Ba1 Sc2 Te4 (Cmcm) was studied in r2SCAN+rVV10, where its conduction-band density-of-states effective mass equals 0.56 m_0, its effective density of states at the conduction band edge at room temperature equals 1.1e+19 cm^-3, its ΔE to next CB equals 0.17 eV, its hole effective mass m$_p$* equals 0.56 m_0, its m$_{dh}$* equals 0.71 m_0 and its effective density of states at the valence band edge at room temperature equals 1.5e+19 cm^-3.
Within r2SCAN+rVV10, Sb-121 Mossbauer data on C1 La3 Sb1 (P6$_3$/mmc) is found to have a Sb Mössbauer shift δ (w.r.t. InSb) of 1.38 mm/s, a Sb quadrupole coupling constant of -1.76 mm/s, a Sb-site V$_{zz}$ of 4.01 ×10²¹ V/m² and an EFG asymmetry parameter η at the Sb site of 0.00.
Within r²SCAN, Ni1 Zn6 (Cmcm) is found to have a ⟨V$_{Bader}$⟩(Ni) of 13.1 Å3 and a ⟨V$_{Bader}$⟩(Zn) of 14.0 Å3.
Within r²SCAN, Na2CuF5 (Imm2) is found to have a magnetic moment of 0.00 μB/atom.
Within r²SCAN, B1 La1 Mo1 O6 (P2$_1$) is found to have an average net Bader charge per La atom of 2.31 e, an average net Bader charge per Mo atom of 2.77 e, an average net Bader charge per B atom of 2.43 e and an average net Bader charge per O atom of -1.25 e.
Y4MgTe5 (I4/m) was studied in r2SCAN+rVV10, where its ⟨V$_{Bader}$⟩(Y) equals 17.4 Å3, its ⟨V$_{Bader}$⟩(Mg) equals 7.0 Å3 and its ⟨V$_{Bader}$⟩(Te) equals 41.5 Å3.
Ca3MgCu3 (Cmcm) was studied in r²SCAN, where its plasma frequency ω$_p$ equals 4.07 eV, its square root of the mean-square Fermi velocity equals 5.06 ×10⁵ m/s, its ρ$_{0λ}$ product equals 16.5 ×10⁻¹⁶ Ω m², its lowest Drude plasma frequency equals 2.99 eV, its Drude plasma energy (maximum over directions) equals 4.80 eV and its product of bulk resistivity and mean free path (ρ$_{0λ}$) along the optimal axis equals 12.3 ×10⁻¹⁶ Ω m².
NpBr$_3$·6H$_2$O (P2/c) was studied in r2SCAN+rVV10, where its occupation n_1s per H atom equals 0.4, its occupied H 1s band center relative to the valence band maximum equals -9.40 eV, its occupation n_4p per Br atom equals 5.5 and its occupied Br 4p band center relative to the valence band maximum equals -3.20 eV.
Cr3Te2S2 (C2/m) was studied in r²SCAN, where its V/N equals 21.6 Å^3/atom.
Within r²SCAN, Ca1 Ge2 In3 La2 Pd1 (Amm2) is found to have a ⟨V$_{Bader}$⟩(Ca) of 14.8 Å3, a ⟨V$_{Bader}$⟩(La) of 23.5 Å3, a ⟨V$_{Bader}$⟩(Pd) of 24.1 Å3, a ⟨V$_{Bader}$⟩(In) of 24.9 Å3 and a ⟨V$_{Bader}$⟩(Ge) of 29.8 Å3.
La1 N3 Ni1 (Cmmm) was studied in r²SCAN, where its average net Bader charge per La atom equals 1.86 e, its average net Bader charge per Ni atom equals 0.70 e and its average net Bader charge per N atom equals -0.85 e.
La2Hf2O5Te2 (I4/mmm) was studied in r2SCAN+rVV10, where its ⟨V$_{Bader}$⟩(La) equals 19.5 Å3, its ⟨V$_{Bader}$⟩(Hf) equals 11.3 Å3, its ⟨V$_{Bader}$⟩(O) equals 16.6 Å3 and its ⟨V$_{Bader}$⟩(Te) equals 37.5 Å3.
Co1 Cr1 Fe1 O4 (Imma) was studied in r2SCAN+U, where its average net Bader charge per Co atom equals 1.40 e, its average net Bader charge per Fe atom equals 1.80 e, its average net Bader charge per Cr atom equals 1.88 e and its average net Bader charge per O atom equals -1.27 e.
Within r²SCAN, Ga2 La2 Sr1 Zn2 (R$\bar{3}$m) is found to have a V/N of 24.9 Å^3/atom.
Ba1 In1 Pt2 (P6$_3$/mmc) was studied in r²SCAN, where its density of states at the Fermi level equals 0.37 per eV per atom.
Fe2NiPt (Pmmm) was studied in r²SCAN, where its Fe-site V$_{zz}$ equals 3.06 ×10²¹ V/m², its EFG asymmetry parameter η at the Fe site equals 0.75, its Ni-site V$_{zz}$ equals 2.23 ×10²¹ V/m², its EFG asymmetry parameter η at the Ni site equals 0.14, its unsigned quadrupole coupling constant (QCC) of Ni equals 8.73 MHz and its position of the highest-frequency peak in the nickel NQR spectrum equals 4.38 MHz.